{"compound": "TaPt3Se8", "space_group": "P-3m1", "method": "r2SCAN+D3(BJ)", "cell length a [Å]": 3.663, "c [Å]": 22.61}
{"compound": "EuLaI4", "space_group": "C2/c", "system": "Te substituting for I (site 2 of 2), 1 in 16", "method": "PBEsol", "cell length a [Å]": 10.03, "lattice parameter b [Å]": 14.48, "c [Å]": 7.402, "average of the 4 shortest interatomic distances from the doping site [Å]": 3.169, "lattice volume change on a per-atom basis [%]": -0.170}
{"compound": "Zr3TiS8", "space_group": "R-3m", "method": "HSE06+D3", "cell length a [Å]": 7.199, "c [Å]": 18.26, "ρ_calc [g/cc]": 3.513, "mean nearest-neighbour (NN) spacing [Å]": 2.483, "average layer-to-layer distance [Å]": 6.088}
{"compound": "Pb3CdS2Te2", "space_group": "Pm", "system": "In at the Pb position (site 3 of 3), 8.33% In", "method": "r2SCAN", "cell length a [Å]": 7.493, "lattice parameter b [Å]": 4.399, "c [Å]": 7.582, "average of the 6 shortest interatomic distances from the doping site [Å]": 3.169, "lattice volume change on a per-atom basis [%]": 0.489}